Simulation summary

isolated Zr atom on a single MoS2 layer by r2SCAN+rVV10 (remark: the adatom is metastable, as it's lower once it enters or rearranges the surface) → distance to the nearest S atom (at its lowest site) 2.30 Å, height above the clean surface's outermost atom (at its lowest site) 1.24 Å, Bader charge (at its lowest site) 1.60 e, magnitude of its Hirshfeld spin moment (at its lowest site) 0.00 μB